Simulation summary

Task: estimate the PBEsol result for a Ca4Ag2InGa(11-20) slab (R-3m) (5.2 Å thin film).
Answer: surface energy per unit area 0.68 J/m2

Q: What does HISS give for a V4Ru4Ni5(101) slab (I4/m) (10.4 Å thin film) (remark: doubtful: it includes the strain energy of another functional's geometry)?
A: The surface energy per unit area is 2.80 J/m2.

Q: What does PBEsol give for a Mg3S2Se(010) slab (Cc) (12.2 Å thin film)?
A: The surface energy per unit area is 0.56 J/m2.

Task: estimate the r2SCAN result for a BaAu2InBi(100) slab (I-4m2) (7.0 Å thin film).
Answer: surface energy per unit area 0.59 J/m2

Task: estimate the HSE06 result for the (110) surface of PbBiO2Cl (Cmcm) (10.2 Å film).
Answer: surface energy per unit area 0.32 J/m2

Q: What does HISS give for a V7Ru5(010) slab (Cmmm) (18.9 Å thin film) (remark: doubtful: it includes the strain energy of another functional's geometry)?
A: The surface energy per unit area is 2.75 J/m2.

Task: estimate the SevenNet-0+D3(BJ) (machine-learned potential) result for an ordered Hg0.5Zn0.5O(11-20) slab (R-3m) (8.0 Å thin film).
Answer: surface energy per unit area 0.63 J/m2

Q: What does MEAM (force field) give for the (100) surface of TiCo5 (Cmmm) (5.2 Å film)?
A: The surface energy per unit area is 2.52 J/m2.

Q: What does PBEsol give for a LaUAs2(110) slab (P4/mmm) (8.8 Å thin film)?
A: The surface energy per unit area is 0.83 J/m2.

Q: What does HSE12 give for the (100) surface of Ag3PSe4 (Pmn21) (7.8 Å film) (remark: doubtful: it includes the strain energy of another functional's geometry)?
A: The surface energy per unit area is 0.17 J/m2.

Q: What does PET-OMAD-S (machine-learned potential) give for an Y6Zn5Al(010) slab (Cmmm) (7.5 Å thin film)?
A: The surface energy per unit area is 1.03 J/m2.

Task: estimate the r2SCAN+D3(BJ) result for the (10-11) surface of Cu7Al6 (R-3m) (4.1 Å film).
Answer: surface energy per unit area 1.74 J/m2

Task: estimate the r2SCAN+D3(BJ) result for a RbNaMgO2(001) slab (C2/c) (4.6 Å thin film).
Answer: surface energy per unit area 0.90 J/m2

Task: estimate the PBEsol result for the (100) surface of Li4CuNCl2 (Immm) (9.0 Å film).
Answer: surface energy per unit area 0.95 J/m2

Q: What does HSE06 give for the (11-20) surface of Mn2AsSb (P-6m2) (3.7 Å film) (remark: doubtful: it includes the strain energy of another functional's geometry)?
A: The surface energy per unit area is 0.53 J/m2.

Task: estimate the MEAM (force field) result for a Co4Cu(10-11) slab (R-3m) (6.4 Å thin film).
Answer: surface energy per unit area 2.03 J/m2